Simulation summary

(Sc, Sb) co-doped rutile TiO2 with 4 Sc and 4 Sb on Ti sites in 8 formula units, lowest arrangement found, stress-free, space group Cmmm, the ideal rutile cell's axes a ≤ b / PBEsol on r2SCAN+rVV10 geometries (remark: not checked against measurements) / mean Z*_aa(O) -2.17 e / average Born effective charge of O along the b axis -2.17 e / average Born effective charge of O along the c axis -2.51 e
Si(100)-(2×1) with two H per dimer, one on each dimer atom, acetic acid adsorbed, 1.18 nm² supercell, gas pressure 10 Pa / transition-state theory on HSE06-D3(BJ)//r2SCAN+rVV10 (remark: not checked against measurements) / log10 θ_mol,eq (fractional, non-reactive) at 250 °C -8.9
cyclo[CH(Si)CHCHCHCH] adsorbed on Ni/Si-terminated NiSi(010) (axes b < a < c) / RPBE//rev-vdW-DF2 (remark: the same calculation in rev-vdW-DF2 missed its lab check) / E_form (ref. SiH4(g), CH4(g), H2(g)) 6.29 eV
gaseous NbF5(PH3), name: pentafluoro(phosphine)niobium / ωB97M-V//ωB97X-D3(BJ) / P 3p contribution to the orbital from which the electron is removed in vertical ionisation 57 % / F 2p contribution to the orbital from which the electron is removed in vertical ionisation 20 % / P 3s contribution to the orbital from which the electron is removed in vertical ionisation 8 % / H 1s contribution to the orbital from which the electron is removed in vertical ionisation 7 % / r_rms (ionized orbital, vertical ionization) 1.8 Å
the gas-phase dissociative ionization e⁻ + SO3 → SO2 + O⁺ + 2 e⁻ / CCSD(T)//ωB97X-D3(BJ) (remark: not checked against measurements) / thermochemical threshold at 0 K 16.92 eV
low-density a-InGaZnO4 (ρ = 4.75 g/cm³), In atom (bonded to 6 O; 3.83 Å from the defect) at an O vacancy (charge 0; the missing O was bonded to 2 Ga and 1 Zn; nearest metals Zn at 1.3 Å, Ga at 1.6 Å, Ga at 1.7 Å, Ga at 3.5 Å and In at 3.8 Å) / LAK on r2SCAN geometries (remark: such values missed their lab check, which had only other elements; a learned potential made the glass) / nuclear quadrupole interaction constant C_Q(¹¹⁵In) 90 MHz
the gas-phase dissociative electron attachment e⁻ + GaH3(OH2) → GaH2(OH2) + H⁻ / CCSD(T)//ωB97X-D3(BJ) (remark: not checked against measurements) / thermochemical threshold at 0 K 2.81 eV
amorphous form of In2O3, O atom (bonded to 3 In; 3.45 Å from the defect) at an O vacancy holding two H (charge +2; as one H on metal and a hydroxyl; the missing O was bonded to 4 In; nearest metals In at 2.1 Å, In at 2.5 Å, In at 2.8 Å, In at 2.9 Å and In at 3.5 Å) / HSE06 on r2SCAN geometries (remark: such values missed their lab check; a learned potential made the glass) / ¹⁷O quadrupolar coupling constant C_Q 5.15 MHz
intermediate species in the formation of W(BCl2O)Cl5 from WOCl4 and BCl3 by gas-phase addition, singlet state, after bond formation but before bond cleavage / ωB97M-V//ωB97X-D3(BJ) (remark: not checked against measurements) / relative enthalpy ΔH at 298 K (isolated reactants taken as zero) 15.8 kJ mol⁻¹
wurtzite AlN (space group P63mc), O on N's site next to O on N's site, charge -2 / DFT (r2SCAN) (remark: such values missed their lab check, which had only other elements) / Al 2p XPS binding energy shift from the pristine host (initial-state approximation, one atom 1.7 Å away from the defect center) -1.98 eV / Al 2p XPS binding energy shift from the pristine host (initial-state approximation, one atom 2.0 Å away from the defect center) -0.76 eV / Al 2p XPS binding energy shift from the pristine host (initial-state approximation, one atom 2.2 Å away from the defect center) -0.99 eV / Al 2p XPS binding energy shift from the pristine host (initial-state approximation, one atom 2.4 Å away from the defect center) -0.57 eV / Al 2p XPS binding energy shift from the pristine host (initial-state approximation, one atom 2.6 Å away from the defect center) -1.07 eV / Al 2p XPS binding energy shift from the pristine host (initial-state approximation, one atom 3.3 Å away from the defect center) -0.71 eV
(Y, Al) co-substituted perovskite SrTiO3 (4 Y on Sr sites and 4 Al on Ti sites per 8 formula units), SG P1, 1 SQS cell, unstressed, pc axes a ≤ b ≤ c / DFT-PBEsol (remark: the same calculation in PBEsol on the r2SCAN+rVV10 structure missed its lab check) / high-frequency dielectric constant along a 5.14 / high-frequency dielectric constant along b 5.15 / optical permittivity ε_∞ along c 5.07
surface step Ta(CH3)2* + H* ⟶ Ta(CH3)* + CH4* on TaSi2(10-12) terminated by Si / rev-vdW-DF2 (remark: this method puts whole depositions too far uphill) / reaction energy relative to isolated adsorbed species, without coadsorbate interactions -0.29 eV